Formula & Space group & Case & Functional & Calculated band gap [eV] \\
\hline
NiPo & P63/mmc & - & HSE06 & 0.00 \\
As1 Ba1 Sb1(010) slab & P21/m & slab thickness = 8.5 Å & HSE06 & 0.00 \\
In4AlN2As3 & R3m & (11-20) surface, 7.8 Å film & BLYP & 0.54 \\
Ag4 Cu1 Zn5(110) slab & P4/mmm & slab thickness = 4.2 Å & HSE06 & 0.00 \\
Bi1 Ca1 Mg1 & - & film, in (100) orientation,, ~9 Å thick, indexed on the ordered crystal's axes, outermost Ca replaced by La & HSE06 & 0.00 \\
Ni7 Pt3(110) slab & Pmm2 & slab thickness = 8.4 Å & LDA & 0.00 \\
Cd4 S3 Sn1 Te2(11-20) slab & R3m & slab thickness = 8.3 Å & HSE06 & 2.02 \\
Cd1 Ge2 O6 Zn1(001) slab & C2/c & slab thickness = 10.6 Å & HSE06 & 3.37 \\
Cu1 Li1 Mg1 S1 Si1 Te3 & P1 & - & PBE0 & 2.69 \\
Sr2UCu2S5 & C2/m & - & HSE06 & 1.50 \\
Ru4CuAl5 & P4/mmm & (101) surface, 11.8 Å film & HSE06 & 0.00 \\
V3Se4 & C2/m & - & HSE06 & 0.00 \\
Ag3 Au4 Pd1 & - & film, in (100) orientation,, thickness ≈ 10 Å, indexed as {110} in the underlying tetragonal cell & HISS & 0.00 \\
N1 O2 Zr8 & - & film, in (10-10) orientation,, ~12 Å thick, indexed on the ordered crystal's axes & HSE06 & 0.00 \\
Fe1 Ga1 Mn2(110) slab & Fm-3m & slab thickness = 6.1 Å & HSE12 & 0.00 \\
Au3InGaSb & P21/m & (001) surface, 8.1 Å film & rev-vdW-DF2 & 0.00 \\